DFT results

formula  system  theory  remark  result
a-InGaO (In:Ga = 3:1)  O atom (bonded to 3 In and 1 Ga; 3.00 Å from the defect) at an O vacancy holding one H (charge +1; as H on metal; the missing O was bonded to 4 In; nearest metals In at 2.2 Å, In at 2.4 Å, In at 2.6 Å, In at 2.7 Å and Ga at 2.9 Å)  HSE06 on r²SCAN geometries  such values missed their lab check; a learned potential made the glass  ¹⁷O quadrupolar coupling constant C_Q 1.79 MHz
a-GaZnO (Ga:Zn = 5:1)  O atom (neighbours Ga at 1.86 Å (which has 4 O), Ga at 1.93 Å (3 O), Ga at 1.94 Å (5 O); 2.71 Å from the defect) at an O vacancy holding one H (charge 0; as H on metal; the missing O was bonded to 2 Ga and 1 Zn; nearest metals Ga at 1.6 Å, Zn at 2.1 Å, Ga at 2.8 Å, Ga at 3.1 Å and Ga at 3.2 Å)  LAK on r²SCAN geometries  a learned potential made the glass; this form is never the stable one in HSE06  s-like net spin within the atom's PAW radius 0.011 electrons; p-projected spin density integrated over the atomic PAW sphere 0.064 electrons
surface reaction CH3OH_ads → CH2OH_ads + H_ads on Ru(0001) with 5.9 × 10¹⁴ cm⁻² of preadsorbed CH3  periodic surface cell of 1.02 square nanometres  harmonic transition-state theory on rev-vdW-DF2  this method missed its lab check on clean surfaces' barriers; any barrier to entering the layer is left out  log10(sr) at 300 °C, with sr the reactive sticking coefficient without blocking by the layer -6.0
second transition state in the aqueous cleavage of the B-O bond of B(OH)F-OSi(OH)3 (a cluster model of borosilicate glass) by HO2⁻ (keeping its O-O bond)  3 further explicit waters, etchant at 1 mol/L, associative path; at this point: B-O breaks  B3LYP-D4/C-PCM  -  B–O distance to the leaving group 2.390 Å; magnitude of the imaginary frequency ν‡ 86 cm⁻¹